First-principles data

1. Cd2HgZnTe4 in Amm2, V substituting for Zn, 1 in 4: PBEsol (remark: doubtful: the moment doesn't fit the electron count, so bands are partly filled on this k-mesh) theoretical HOMO-LUMO energy gap ΔEHL 0.000 eV
2. MgSiO3 post-perovskite in Cmcm, Bi substituting for Si, 1 in 6: vdW-DF3-opt2 theoretical HOMO-LUMO energy gap ΔEHL 0.000 eV
3. MnBi2S4 in C2/m, no. 12, neutral Bi-site vacancy (6-fold site), 28-atom cell: r²SCAN50 (remark: not the ground state) theoretical HOMO-LUMO energy gap ΔEHL 1.567 eV, net magnetic moment of the simulation cell (spin only) 17 μ_B, largest local spin magnetic moment μ_spin 4.641 μ_B
4. CuAl2AsSe2 in I-4m2, no. 119, Sb-for-Se substitution, 1 in 10: evGW0@r²SCAN theoretical HOMO-LUMO energy gap ΔEHL 0.606 eV
5. Hf3SnSSe7 in P3m1, neutral Sn-on-Hf antisite (site 3 of 3), 36-atom cell: optB86b-vdW theoretical HOMO-LUMO energy gap ΔEHL 0.000 eV
6. Al7P2AsSb4 in R3m, no. 160, Sn-for-Al substitution (site 3 of 7), 1 in 28: HSE06 theoretical HOMO-LUMO energy gap ΔEHL 0.000 eV
7. CuHg2GaTe4 in I-42m, no. 121, P-for-Te substitution, 1 in 16: mBEEF theoretical HOMO-LUMO energy gap ΔEHL 0.000 eV
8. ZrBrCl, Se substituting for Cl in a sheet, 25% Se: TM theoretical HOMO-LUMO energy gap ΔEHL 0.000 eV
9. KCu2NbSe4 in Pm, Sb substituting for Se (next to 1 Cu and 1 Nb), 1 in 16: PBEsol theoretical HOMO-LUMO energy gap ΔEHL 0.000 eV
10. stannite-type Cu2ZnGeSe4, P-for-Zn substitution, 1 in 4: HSE06 (remark: doubtful: a missing or small moment may come from starting with too little spin, or none) theoretical HOMO-LUMO energy gap ΔEHL 0.000 eV
11. Ba2ZrTiO6 in Fm-3m, no. 225, vanadium-for-Ti substitution, 1 in 4: HSE06 theoretical HOMO-LUMO energy gap ΔEHL 2.390 eV, net magnetic moment of the simulation cell (spin only) 1 μ_B, largest local spin magnetic moment μ_spin 0.957 μ_B
12. Ga2AlSb3 in Cm, no. 8, Si-for-Al substitution (site 2 of 2), 16.7% Si: PBEsol+D3 theoretical HOMO-LUMO energy gap ΔEHL 0.000 eV
13. Pb2SeTe in I4_1/amd, no. 141, neutral Se-on-Pb antisite, 32-atom cell: HSE06 (remark: doubtful: the moment doesn't fit the electron count, so bands are partly filled on this k-mesh) theoretical HOMO-LUMO energy gap ΔEHL 0.000 eV, net magnetic moment of the simulation cell (spin only) 1 μ_B, largest local spin magnetic moment μ_spin 0.360 μ_B
14. ScAlO3 perovskite, Er-for-Sc substitution, 1 in 8: HSE06 theoretical HOMO-LUMO energy gap ΔEHL 6.566 eV, net magnetic moment of the simulation cell (spin only) 3 μ_B, largest local spin magnetic moment μ_spin 2.958 μ_B
15. Eu2CoS2Te2O14 in P-1, no. 2: HSE06 theoretical HOMO-LUMO energy gap ΔEHL 0.213 eV, largest local spin magnetic moment μ_spin 6.429 μ_B
16. CuSeO4 in C2/c, no. 15, neutral Cu-site vacancy, 36-atom cell: DSH theoretical HOMO-LUMO energy gap ΔEHL 0.000 eV, net magnetic moment of the simulation cell (spin only) 3 μ_B, largest local spin magnetic moment μ_spin 0.887 μ_B
17. In5Ga3As8 in P3m1, neutral Ga-on-In antisite (site 3 of 3), 32-atom cell: optB86b-vdW theoretical HOMO-LUMO energy gap ΔEHL 0.000 eV
18. Cd4OF6 in P4_2/nmc, no. 137, neutral Cd-site vacancy, 44-atom cell: RS-DDH theoretical HOMO-LUMO energy gap ΔEHL 0.604 eV, net magnetic moment of the simulation cell (spin only) 2 μ_B, largest local spin magnetic moment μ_spin 0.912 μ_B
19. Si2GeSn in P3m1: PBEsol theoretical HOMO-LUMO energy gap ΔEHL 0.000 eV
20. In8Ga8SiP11Sb4 in P3m1, no. 156: HSE06 theoretical HOMO-LUMO energy gap ΔEHL 0.000 eV
21. Ga7P2As4Sb in Cm, neutral Ga-on-As antisite (site 4 of 4), 42-atom cell: PBEsol theoretical HOMO-LUMO energy gap ΔEHL 0.000 eV
22. ScAuOSe in P2_1, no. 4, Cd-for-Au substitution (6-fold site), 1 in 8: HSE06 theoretical HOMO-LUMO energy gap ΔEHL 0.000 eV
23. Sn2GeSi11 in Cm, no. 8, neutral Si-site vacancy (site 7 of 11), 42-atom cell: optPBE-vdW theoretical HOMO-LUMO energy gap ΔEHL 0.000 eV
24. BeZn3Se4 in R3m, no. 160, Sb-for-Se substitution (site 4 of 4), 1 in 16: HSE06 theoretical HOMO-LUMO energy gap ΔEHL 0.000 eV